1. hydroxylated (101) face of α-cristobalite SiO$_2$ with 4.9 OH nm⁻² present as single silanols, band of the O-H stretch of OH bonded to Hf (the 3rd highest in wavenumber of 3 such; one mode per cell) at the reacting site after the step O-Hf(C5H5)(OH)2* + H2O → O-Hf(OH)3* + CpH (earlier: HfCp(NMe2)3 binds at O-H and loses NMe2 as HNMe2, then H2O replaces the grafted group's NMe2 with OH, releasing HNMe2 (twice)), cell area 1.6 nm²: r²SCAN+rVV10 (remark: the product may have lower forms) mean length of the bonds involved in the stretch 0.962 Å, longitudinal Cartesian force constant between the bonded atoms 49.8 eV/Å²
2. β-Si3N4(0001) with 6.0 NH2 and 6.0 NH per nm², band of the Si-N stretch of NH2 bonded to Si (mixed with the motion of the slab's own bonds; the lower in wavenumber of 2 such; one mode per cell) at the reacting site after the step Ru(chd)(CO)3 → Ru(chd)(CO)2* + CO (chd = 1,3-cyclohexadiene), 1.5 nm² cell: rev-vdW-DF2 (remark: the product may have lower forms) mean length of the bonds involved in the stretch 1.762 Å
3. Si$_{0.5}$Ge$_{0.5}$(100) with OH at each dimer's Si site and H at its Ge site, arranged on alternate sides of the dimer row, band of the Ge-H stretch of GeH bonded to Ge and two Si (one mode per cell) at the reacting site before the step O-H* + MoO2Cl2 → O-MoO2Cl* + HCl, cell area 1.2 nm²: r²SCAN+rVV10 (remark: one random arrangement of the alloy) mean length of the bonds involved in the stretch 1.545 Å, longitudinal Cartesian force constant between the bonded atoms 14.6 eV/Å²
4. amorphous InGaZnO$_4$ with 6.9 OH/nm², band of the antisymmetric Zn-O stretch of O bonded to two Zn and Zr (one mode per cell) at the reacting site before the step O-ZrCl3* + H2O → O-ZrCl2(OH)* + HCl (earlier: ZrCl4 binds at O-H and loses Cl as HCl), cell area 1.2 nm²: rev-vdW-DF2 (remark: one small patch, and a learned potential made the glass; other bonds also changed, which the equation doesn't show) mean length of the bonds involved in the stretch 1.991 Å
5. bare Si(001) slab with the (2×1) reconstruction, band of the antisymmetric Ge-H stretch of GeH2 bonded to two Ge (mixed with the Ge-H stretch of GeH2 bonded to Ge; one mode per cell) at the reacting site after the step Ge2H6(g) → Ge2H5* + H* (at the two atoms of one dimer (bare Ge and bare Ge)), cell area 2.4 nm²: DFT-PBEsol (remark: the product may have lower forms) mean length of the bonds involved in the stretch 1.538 Å
6. adsorbate-free Ir(111), band of the C-H stretch of CH3 bonded to N (the higher in wavenumber of 2 such; 4 modes per cell) at the reacting site after the step Hf(NMe2)4 → Hf(NMe2)3* + NMe2*, cell area 1.0 nm²: r²SCAN+rVV10 (remark: the product may have lower forms) mean length of the bonds involved in the stretch 1.099 Å, longitudinal Cartesian force constant between the bonded atoms 27.9 eV/Å²
7. adsorbate-free Mo(110), band of the symmetric Mo-C stretch of CH2 bonded to C and three Mo (mixed with the skeletal bend at CH2 bonded to C and three Mo; skeletal bend at Mo bonded to C and 10 Mo; one mode per cell) at the reacting site before the step Et* + H* → C2H6 (earlier: C2H6 dissociates at a bond to H), cell area 1.1 nm²: r²SCAN+rVV10 mean length of the bonds involved in the stretch 2.292 Å, longitudinal Cartesian force constant between the bonded atoms 4.6 eV/Å², participation of the named motion in the band 61 %
8. clean α-Al$_2$O$_3$(0001) surface, band of the Al-N stretch of N bonded to Al and two C (mixed with the motion of the slab's own bonds; symmetric N-C stretch of CH3 bonded to N; one mode per cell) at the reacting site after the step SiMe2(NMe2)2 → SiMe2(NMe2)* + NMe2*, cell area 1.4 nm²: DFT-PBEsol (remark: other bonds also changed, which the equation doesn't show; the product may have lower forms) mean length of the bonds involved in the stretch 1.829 Å
9. hydroxylated m-HfO$_2$(-111) with 2.3 terminal and 2.3 bridging OH groups per nm², band of the O-H stretch of hydrogen-bonded OH bonded to two Hf (the higher in wavenumber of 2 such; one mode per cell) at the reacting site after the step O-H* + MoOCl4 → O-MoOCl3* + HCl, cell area 1.3 nm²: r²SCAN+rVV10 (remark: other bonds also changed, which the equation doesn't show; the product may have lower forms) mean length of the bonds involved in the stretch 0.980 Å, longitudinal Cartesian force constant between the bonded atoms 40.8 eV/Å², H-bond length d(H···O) 1.92 Å
10. adsorbate-free Ru(0001), band of the C-C stretch of CH3 bonded to C (mixed with the rock of CH3 bonded to C; the highest in wavenumber of 4 such; 2 modes per cell) at the reacting site after the step SiH3(NiPr2) → SiH3* + NiPr2*, cell area 1.0 nm²: DFT-PBEsol (remark: the product may have lower forms) mean length of the bonds involved in the stretch 1.525 Å
11. adsorbate-free Rh(111), band of the Co-C stretch of C bonded to Co, O and three Rh (mixed with the symmetric Rh-C stretch of C bonded to Co, O and three Rh; the higher in wavenumber of 2 such; one mode per cell) at the reacting site after the step CoCp(CO)2 → Co(C5H5)(CO)* + CO*, cell area 1.0 nm²: DFT-PBEsol (remark: the product may have lower forms) mean length of the bonds involved in the stretch 1.824 Å
12. adsorbate-free W(110), band of the symmetric C-H stretch of CH3 bonded to C (2 modes per cell) at the reacting site after the step Ru(dmbd)(CO)3 → Ru(dmbd)(CO)2* + CO* (dmbd = 2,3-dimethylbutadiene), cell area 1.1 nm²: rev-vdW-DF2 (remark: the product may have lower forms) mean length of the bonds involved in the stretch 1.105 Å
13. (111)-oriented bixbyite Y$_2$O$_3$ with a hydroxylated surface (bridging OH: 3.1 nm⁻²), band of the O-H stretch of OH bonded to three Y (one mode per cell) at the reacting site after the step O-H* + MoO2Cl2 → O-MoO2Cl* + HCl, cell area 1.9 nm²: r²SCAN+rVV10 (remark: the product may have lower forms) mean length of the bonds involved in the stretch 0.961 Å, longitudinal Cartesian force constant between the bonded atoms 50.2 eV/Å²
14. hydroxylated (001) face of monoclinic-phase ZrO$_2$ with bridge-bonded OH at an areal density of 7.5 nm⁻², band of the O-H stretch of hydrogen-bonded OH bonded to two Zr (3 modes per cell) at the reacting site before the step O-H* + SiMe3(NMe2) → O-SiMe3* + HNMe2, cell area 1.1 nm²: rev-vdW-DF2 mean length of the bonds involved in the stretch 0.988 Å
15. adsorbate-free Al(111), band of the antisymmetric C-H stretch of CH3 bonded to N (4 modes per cell) at the reacting site after the step SiMe3* → SiMe2* + Me* (earlier: SiMe3(NMe2) dissociates at its bond to NMe2), cell area 1.1 nm²: rev-vdW-DF2 (remark: the product may have lower forms) mean length of the bonds involved in the stretch 1.104 Å
16. adsorbate-free Cu(111), band of the C-H stretch of CH bonded to two C (one mode per cell) at the reacting site after the step RuCp2 → Ru(C5H5)* + C5H5*, cell area 0.9 nm²: rev-vdW-DF2 (remark: the product may have lower forms) mean length of the bonds involved in the stretch 1.094 Å